monoclinic HfO₂ (P2₁/c), calcium-tantalum pair (CaHf–TaHf) by DFT-HSE06 (remark: the host may rearrange around Ca_Hf–Ta_Hf(+1)) -> metastable transition level ε(+/0) measured from the VBM 1.26 eV, metastable donor ionization energy (+/0) 4.43 eV
baddeleyite (ZrO₂), carbon-calcium pair (CO–CaZr) by DFT-r2SCAN (remark: the host may rearrange around C_O–Ca_Zr(+2)) -> metastable transition level ε(3+/2+) measured from the VBM 1.33 eV
zinc-blende InP (F-43m), Mg on In's site next to a vacancy of P by DFT-r2SCAN -> metastable transition level ε(2+/+) measured from the VBM 0.36 eV, metastable transition level ε(+/0) measured from the VBM -0.01 eV
monoclinic Ga₂O₃, aluminum-sulfur pair (AlGa–SO) by DFT-r2SCAN (remark: the host may rearrange around Al_Ga–S_O(+4)) -> metastable transition level ε(5+/4+) measured from the VBM -0.62 eV, metastable transition level ε(4+/3+) measured from the VBM 0.73 eV